DFT results

At the r2SCAN level, substitutional In on an Hf site near the amorphous HfO2/amorphous In3GaZn2O8 interface (8-coordinated site (all O) in amorphous HfO2, 2.1 Å away from interface 1) (remark: one site in one model; a metastable level in HSE06; involves a charge at which the stack's own anions bond to each other; the same calculation in HSE06 missed its lab check) shows a thermodynamic charge-state transition energy (+1/0) measured from the valence band top of amorphous In3GaZn2O8 of 0.15 eV.